Computed values

r2SCAN+rVV10 predicts that the reaction N-H* + AlH3(NMe3) → N-AlH2(NMe3)* + H2 (first ligand exchange) on β-Si3N4(0001) with NH2 at 6.0 × 10¹⁴ cm⁻² and NH at 6.0 × 10¹⁴ cm⁻² (1.50 nm² cell) has a d_TS(H-H) for the new bond of 1.33 angstrom, a TS bond length of the new Al-N bond of 1.91 angstrom, a TS bond length of the scissile N-H bond of 1.12 angstrom, a TS bond length of the scissile Al-H bond of 2.43 angstrom and a lower bound on the magnitude of the unstable-mode frequency at the transition state of 352 cm⁻¹.

r2SCAN+rVV10 predicts that the reaction CH3* + H* → CH2* + H2(g) (elimination from an adsorbed fragment; the group's H leaves with the other site's H) at the two atoms of one dimer (Si-CH3 and Si-H) on otherwise H-covered cubic SiC(001)-2×1 (3C polytype) (1.52 nm² cell) has a TS distance between the two H atoms that become bonded of 0.81 angstrom, a TS bond length of the C–H bond that is cleaved of 1.86 angstrom, a TS bond length of the Si–H bond that is cleaved of 2.32 angstrom and a ν_i(TS), lower bound of 657 cm⁻¹.

r2SCAN+rVV10 gives the reaction H2O(g) + H* → OH* + H2(g) (exchange with a surface group; the molecule's H atom bonds to the surface group's H atom, and the rest of the molecule stays on the surface) at a surface Al atom on H-covered AlN(0001) (H on three top atoms in four, 1.00 nm² cell) (remark: the saddle covers only a later part of the step; the saddle may be that of another motion) a TS distance between the two H atoms that become bonded of 0.77 angstrom, a TS bond length of the O–H bond that is cleaved of 2.76 angstrom, a TS bond length of the Al–H bond that is cleaved of 2.04 angstrom and a ν_i(TS), lower bound of 233 cm⁻¹.